Computed values

crystal & case & theory & remark & unrelaxed trap level (+1 → +2, initial-state geometry) above the valence band top of amorphous InGa3Zn2O8 [eV] & Franck-Condon relaxation energy in charge state +2 after the vertical transition from +1 [eV] & configuration coordinate displacement ΔQ for the +2/+1 transition [amu^½ Å] \\
\hline
oxygen vacancy near the a-Al2O3/a-InGa3Zn2O8 interface & layer: amorphous Al2O3, distance from interface 1: 1.9 Å, bonded atoms: 2 Al + 1 Ga & HSE06 & one site in one model; one charge is only metastable; a nearby site is lower; a lower state of another sort isn't counted; a lower structure may be missing; this method missed its lab check; includes rebonding & 1.61 & 1.87 & 8.2 \\